DFT results

According to r2SCAN+D4, LiH<sub>2</sub>SI in Pmma, no. 51 has a density of 2.82 g/cc and a decomposition energy (negative if stable) of 10 meV atom⁻¹.
According to r2SCAN with independent particles and G0W0's gap, where absorption reaches 1 per μm, RbB<sub>5</sub>C in Pm, no. 6 (gap: G0W0, wavelength: 1550, thickness: 500) (remark: 1.08 eV above the gap) has a threshold energy hν for an absorption coefficient of 1 per micron of 3.28 eV.
At the GGA-PBEsol level, CuNi<sub>2</sub>InS<sub>4</sub> in I-42m, no. 121 shows a density of 4.95 g/cc and a DOS at the Fermi level of 0.64 per eV per atom.
At the r²SCAN level, Sr<sub>3</sub>GaN<sub>3</sub> in P6<sub>3</sub>/m, no. 176 shows a highest zone-centre vibrational wavenumber excluding the longitudinal-optical (LO) shift of 593 cm^-1, a strongest IR peak wavenumber of 379 cm^-1, a strongest IR peak intensity normalized to the sum of all IR intensities of 44 %, an I<sub>IR</sub> of the most intense line of 2532 km/mol per formula unit and a ΣI_IR/V (all modes) of 42.99 km/mol per Å³.